Compound	Space group	System	Method	Frequency of the lowest Γ-point optical mode (negative values denote imaginary frequencies) [cm-1]
PtPd₄RuSi₃ (platinum palladium ruthenium silicide)	Pm, No. 6	-	SevenNet-0 (machine-learned potential)	36.24
zinc-blende AlP	F-43m	-3% biaxial strain in the (110) plane, other dimensions held	PBEsol	464.9
ordered Sn₀.₅Ge₀.₅	P6₃mc, No. 186	-1.2% (11-20) biaxial strain	GFN1-xTB (tight binding)	22.69
TaNbS5	I4mm	-	SevenNet-0 (machine-learned potential)	-93.71